r²SCAN run on zinc blende aluminum nitride finished: mass density = 3.26 g/cm³, energy relative to competing phases = 24 meV/atom, cohesive energy per atom = 5.80 eV/atom; vs measured: AlN (P63mc): density = 3.25 g/cm³ (ceramic); AlN (wurtzite, P63mc): cohesive energy = 5.8 eV per atom
Meep, on r2SCAN run on MoB4 (P63/mmc) finished: ER of the wire-grid polarizer (WGP) at 365 nm = 25.3 dB, TM transmittance of the wire-grid polarizer at 365 nm = 66 %
r²SCAN run on Ta2VMn3 (P-3m1), (01-12) surface, no spin finished: surface energy σ = 3.3 J m⁻²
phonons alone in r2SCAN, at 300 K run on Ti2ReOs (Fm-3m) finished: electron mean free path λ at 300 K (r2SCAN) = 11.1 nm
r2SCAN+rVV10 run on NaPt2S3 (P63mc), (11-25) surface plane (remark: may be polar) finished: surface energy σ = 0.9 J m⁻²
r²SCAN run on WC-type ZrSe (P-6m2) finished: formation enthalpy = -1.6 eV/atom
r²SCAN run on CsZnAlAs2 (I-4m2) finished: bulk modulus K = 34 GPa
r²SCAN run on Li2PtGe (F-43m) finished: net spin moment = 0.0 Bohr magnetons per atom
r²SCAN run on CdAs2 (cadmium diarsenide) (I4122), temperature: 300 finished: lattice contribution to the c-axis thermal conductivity at 300 K from Boltzmann transport theory at the r2SCAN level = 4.97 W m-1 K-1
r²SCAN run on chalcopyrite zinc tin phosphide, (001) surface plane finished: surface energy σ = 0.9 J m⁻²
r²SCAN run on LiVO3 (lithium metavanadate) (C2/c) finished: ε∞ = 3.40, frequency of the lowest Γ-point optical mode = 88 cm⁻¹, ω_max(Γ) with LO–TO splitting = 1021 cm⁻¹, average frequency of the IR-active modes = 387 cm⁻¹
r²SCAN run on Gd3Si2B2 (Immm) (remark: the magnetic order is undecided) finished: max. atomic moment = 7.28 μ_B, saturation magnetic polarisation Js = 2.13 T, magnitude of the spin polarisation P at the Fermi energy = 23 %, magnetic energy difference ΔE = E_other − EFM (lowest-energy other order) = 1 meV per magnetic atom